PET-OMat-S (machine-learned potential) predicts that MnFeGe2 in P6/mmm has a lowest zone-center optical phonon frequency (negative if imaginary) of 95.21 1/cm.